Calculated properties

At the SevenNet-0 (machine-learned potential) level, the (10-10) surface plane of Ni3 Ta2 Zn1 (#194) (d_slab = 12.6 Å) shows a γ_surf of 2.04 J m⁻². According to SevenNet-0 (machine-learned potential), Ni1 Pt3 W1 (#15) has a min. optical phonon freq. at Γ (imag. as negative) of 17.76 cm⁻¹. According to HSE06, the (010) surface plane of Ag1 Ca2 Cu2 (#15) (d_slab = 5.6 Å) (remark: doubtful) has a density of states N(E) averaged over approximately E_F ± 0.2 eV of 0.390 states/eV per atom. According to PBEsol+DMFT, RuO2 (Pa-3) has a max. long-lived d moment (PM state) of 0.535 μ_B and a maximum equal-time d-shell moment of 1.678 μ_B. According to BEEF-vdW, Ag1 Au1 S4 Sn1 Sr1 (#5) has a V/N of 26.6 Å³/atom. At the r2SCAN+rVV10 level, Al4 Cu1 Ni1 Pt2 (#47) (remark: doubtful: it includes the strain energy of another functional's geometry) shows an enthalpy of mixing ΔH_mix from the P4/mmm end members Pt3NiAl4 and Cu3NiAl4 of -16.55 meV/atom. At the r²SCAN level, the (110) surface plane of Cu2 Hf1 Se2 Te1 (#12) (d_slab = 3.8 Å) shows an IP of 5.57 eV. According to MACE-MPA-0 (machine-learned potential), the (10-10) surface plane of Ba1 Cu2 In1 (#194) (d_slab = 3.9 Å) has a γ_surf of 0.78 J m⁻². According to HSE06, the (110) surface plane of Cu1 Sc2 Y1 (#63) (d_slab = 4.2 Å) has a density of states N(E) averaged over approximately E_F ± 0.2 eV of 1.238 states/eV per atom. According to PBEsol, ScZrGa4 (Imm2) has a density of states N(E) averaged over approximately E_F ± 0.4 eV of 0.407 states/eV per atom. According to PBEsol, Cu substituting for Mn in H2MnSeO5 (C2/c) (1 in 4) (remark: not the ground state) has a net spin magnetisation per cell of 14 μ_B and a largest on-site spin moment of 4.073 μ_B. According to MS-PBEl, the (110) surface plane of Co1 Pt1 (#141) (d_slab = 9.2 Å) has a net magnetization of 1.19 Bohr magnetons per atom. At the r²SCAN level, a Co atom occupying a Ni lattice site (Co_Ni) (next to 3 Fe and 9 Ni) in Fe1 Ni4 (#166) (1/28 substitution) shows a density of states N(E) averaged over approximately E_F ± 0.4 eV of 0.996 states/eV per atom, a spin polarisation of the electronic states near the Fermi level of -72.05 %, a net spin magnetisation per cell of 41.04 μ_B and a largest on-site spin moment of 2.894 μ_B. At the PBEsol level, the (11-20) surface plane of Co1 Sn1 Ti1 (#194) (d_slab = 8.8 Å) shows a γ_surf of 1.71 J m⁻². At the PBEsol level, CeNi2Ge2 (I4/mmm) (remark: doubtful) shows a density of states N(E) averaged over approximately E_F ± 0.2 eV of 1.500 states/eV per atom. According to r2SCAN+rVV10, a neutral C interstitial (C_i) in Co2 Cr1 W1 (#123) (32-site supercell) has a density of states N(E) averaged over approximately E_F ± 0.4 eV of 0.782 states/eV per atom.